First-principles data

Task: estimate the r2SCANh result for TiPdPb (space group F-43m, cubic).
Answer: calculated energy band gap 0.8 eV

Q: What does HSE06 give for Be4CdTe5 (space group I-4m2, tetragonal) (uniaxial strain ∥ [001]: +1.6%)?
A: The calculated direct band gap is 2.546 eV, the strain energy is 1.397 meV atom⁻¹ and the axial stress under uniaxial loading (tensile positive) is 1.151 GPa.

Task: estimate the HSE06 result for Bi2O2Te (space group I4/mmm, tetragonal) (uniaxial strain ∥ [001]: +1%).
Answer: wavenumber of the lowest-lying optical phonon at the Brillouin zone centre (negative if imaginary) 24.43 1/cm

Task: estimate the HSE06 result for Ba2SrPbPt2O6 (space group Cm, monoclinic).
Answer: mean atomic volume 17 Å³ per atom

Task: estimate the LDA result for BaLa2O2 (space group I4/mmm).
Answer: DOS within ~0.2 eV of EF 1.157 states/eV per atom

Q: What does PBEsol+SOC give for SnGeMo2O8 (space group Imm2, orthorhombic) (remark: not the ground state)?
A: The DOS within ~0.4 eV of EF is 0.283 states/eV per atom, the largest local magnetic moment (spin contribution) is 1.640 μ_B and the magnitude of the largest atomic orbital magnetic moment is 0.060 μ_B.

Q: What does PET-OMAD-S (machine-learned potential) give for In2Al2P3As (space group R3m, rhombohedral) (biaxially strained by +3% in the (0001) plane)?
A: The strain energy is 17.80 meV atom⁻¹ and the average in-plane normal stress (+ tensile, − compressive) is 3.897 GPa.

Q: What does OFR2 give for Y3As2Bi (space group P-3m1, trigonal) ((0001) in-plane biaxial strain of +1.6%, no out-of-plane cell relaxation)?
A: The DOS within ~0.2 eV of EF is 0.171 states/eV per atom, the strain energy is 6.153 meV atom⁻¹ and the average in-plane normal stress (+ tensile, − compressive) is 2.600 GPa.